WC run on (110) rocksalt indium(II) selenide surface (Fm-3m), 10.5-Å-thick slab finished: electronic DOS in a window of about ±0.2 eV centered on the Fermi energy = 0.407 states/eV per atom